Simulation summary

a single Ir adatom on two layers of pseudomorphic Ru on Ir(111) by r2SCAN+rVV10 (remark: the program warned about an electronic state; the added element's arrangement is assumed) => ΔE_hcp-fcc -0.446 eV